Calculations on tetragonal Sr2ZnN2 (I4/mmm) with GGA-PBEsol yield a lowest Γ-point phonon frequency excluding acoustic modes (imaginary reported as negative) of 110.2 cm⁻¹.
Calculations on tetragonal Sc6InB2Sb (P4/mmm) with PET-OMAD-S (machine-learned potential) yield a lowest Γ-point phonon frequency excluding acoustic modes (imaginary reported as negative) of 84.86 cm⁻¹.
With GGA-PBEsol, we obtain for orthorhombic CaCl2 (Pnnm) a lowest Γ-point phonon frequency excluding acoustic modes (imaginary reported as negative) of 40.59 cm⁻¹, a mean electronic dielectric constant ε∞ of 2.879 and a static refractive index n(0) averaged over directions of 1.697. Measurements on it find a refractive index of 1.52 (at 589 nm, 298 K).
Calculations on tetragonal Ag2Se (silver selenide) (I4/mmm) with r²SCAN yield a lowest Γ-point phonon frequency excluding acoustic modes (imaginary reported as negative) of 65.67 cm⁻¹.
With GGA-PBE, we obtain for orthorhombic MgZn3Te4 (Pmm2) a lowest Γ-point phonon frequency excluding acoustic modes (imaginary reported as negative) of 46.16 cm⁻¹.
Calculations on hexagonal Ti3Co3Ge2Si (P-62m) with MACE-MPA-0 (machine-learned potential) yield a lowest Γ-point phonon frequency excluding acoustic modes (imaginary reported as negative) of 80.92 cm⁻¹.
With GGA-PBE, we obtain for chalcopyrite zinc tin arsenide (at 1.5 GPa) a lowest Γ-point phonon frequency excluding acoustic modes (imaginary reported as negative) of 59.01 cm⁻¹.
With DFT-LDA, we obtain for AlB2-type scandium diboride (P6/mmm) a lowest Γ-point phonon frequency excluding acoustic modes (imaginary reported as negative) of 435.1 cm⁻¹.
With MACE-MPA-0+D3(BJ) (machine-learned potential), we obtain for B4 magnesium oxide ([1-100] axis strained by -2.4%, remaining dimensions unchanged) a lowest Γ-point phonon frequency excluding acoustic modes (imaginary reported as negative) of 170.9 cm⁻¹.
Calculations on trigonal Na2PdC2 (P-3m1) ((0001) biaxial strain, ε = +2%) with GGA-PBEsol yield a lowest Γ-point phonon frequency excluding acoustic modes (imaginary reported as negative) of 82.42 cm⁻¹.
Calculations on rhombohedral Cu5S4Se (R3m) with PET-OMat-S (machine-learned potential) yield a lowest Γ-point phonon frequency excluding acoustic modes (imaginary reported as negative) of 34.13 cm⁻¹.
Calculations on orthorhombic Sr2LaNbO6 (Pmm2) with GGA-PBEsol yield a lowest Γ-point phonon frequency excluding acoustic modes (imaginary reported as negative) of -51.88 cm⁻¹.
With PET-MAD-S 1.6 (machine-learned potential), we obtain for defect chalcopyrite mercury indium selenide ((001) biaxial strain, ε = -1.5%) a lowest Γ-point phonon frequency excluding acoustic modes (imaginary reported as negative) of 41.17 cm⁻¹.
Calculations on C54 RuAl2 ([100] axis strained by +2%, remaining dimensions unchanged) with GGA-PBEsol yield a lowest Γ-point phonon frequency excluding acoustic modes (imaginary reported as negative) of 117.8 cm⁻¹.
With PBEsol+D3, we obtain for rhombohedral ZnSiN2 (zinc silicon nitride) (R3m) a lowest Γ-point phonon frequency excluding acoustic modes (imaginary reported as negative) of 148.8 cm⁻¹.
Calculations on tetragonal Pd3Ta (I4/mmm) (lattice parameters set to Pd3Cu values) with EAM (force field) yield a lowest Γ-point phonon frequency excluding acoustic modes (imaginary reported as negative) of 146.3 cm⁻¹.
With SevenNet-l3i5+D3(BJ) (machine-learned potential), we obtain for a sheet of Al2SeS a lowest Γ-point phonon frequency excluding acoustic modes (imaginary reported as negative) of 56.45 cm⁻¹.
With PBE+D3(BJ), we obtain for 3R-MoS2 (R3m) (at 4 GPa) a lowest Γ-point phonon frequency excluding acoustic modes (imaginary reported as negative) of 295.8 cm⁻¹.
With PET-OMAD-S (machine-learned potential), we obtain for trigonal Cd3HgSe3Te (P3m1) a lowest Γ-point phonon frequency excluding acoustic modes (imaginary reported as negative) of 20.15 cm⁻¹.
With GGA-PBE, we obtain for rutile MgF2 (P42/mnm) (+2% biaxial strain in the (001) plane) a lowest Γ-point phonon frequency excluding acoustic modes (imaginary reported as negative) of 102.1 cm⁻¹, a mean electronic dielectric constant ε∞ of 1.963, a static refractive index n(0) averaged over directions of 1.401 and a refractive index difference ne − no of 0.009. Measurements on unstrained MgF2 (P42/mnm) find a refractive index of 1.378 (at 1000 nm, Kodak Irtran 1) and a size of the birefringence of 0.012 (single crystal, at 589.3 nm). Measurements on unstrained MgF2 (rutile, P42/mnm) find an electronic permittivity of 1.9.
With PET-OMat-S (machine-learned potential), we obtain for tetragonal Sr3Hf3Al2C2 (P-4m2) a lowest Γ-point phonon frequency excluding acoustic modes (imaginary reported as negative) of -286.2 cm⁻¹.
Calculations on hexagonal Al4SbPS3 (P-6m2) with PET-OMAD-S (machine-learned potential) yield a lowest Γ-point phonon frequency excluding acoustic modes (imaginary reported as negative) of 24.86 cm⁻¹.
Calculations on monoclinic In4PO4I (C2/m) with MACE-MPA-0 (machine-learned potential) yield a lowest Γ-point phonon frequency excluding acoustic modes (imaginary reported as negative) of -97.66 cm⁻¹.
Calculations on tetragonal Al2O2Se (I4/mmm) with MACE-MPA-0 (machine-learned potential) yield a lowest Γ-point phonon frequency excluding acoustic modes (imaginary reported as negative) of -136.7 cm⁻¹.
Calculations on orthorhombic GaAlPSb (Pmm2) with r²SCAN yield a lowest Γ-point phonon frequency excluding acoustic modes (imaginary reported as negative) of 83.42 cm⁻¹.
Calculations on Sr2HfNbO6 (P4/mmm) with GGA-PBEsol yield a lowest Γ-point phonon frequency excluding acoustic modes (imaginary reported as negative) of -138.6 cm⁻¹.
With PW91, we obtain for hexagonal yttrium oxide (P-3m1) a lowest Γ-point phonon frequency excluding acoustic modes (imaginary reported as negative) of 136.5 cm⁻¹.
Calculations on SnSi3C4 (Cm) with GFN1-xTB (tight binding) yield a lowest Γ-point phonon frequency excluding acoustic modes (imaginary reported as negative) of 134.2 cm⁻¹.
Calculations on InGaN2 (P-4m2) (+4.5% uniaxial strain along [001]) with r²SCAN yield a lowest Γ-point phonon frequency excluding acoustic modes (imaginary reported as negative) of 146.4 cm⁻¹.
Calculations on orthorhombic MgPb (Pmma) with MACE-MPA-0 (machine-learned potential) (remark: doubtful) yield a lowest Γ-point phonon frequency excluding acoustic modes (imaginary reported as negative) of 16.57 cm⁻¹.
Calculations on tetragonal In3SbP2 (I-4m2) ((110) biaxial strain, ε = -1.5%) with GGA-PBE yield a lowest Γ-point phonon frequency excluding acoustic modes (imaginary reported as negative) of 39.62 cm⁻¹.
Calculations on tetragonal HfZrS4 (P-4m2) with GGA-PBE yield a lowest Γ-point phonon frequency excluding acoustic modes (imaginary reported as negative) of -66.46 cm⁻¹.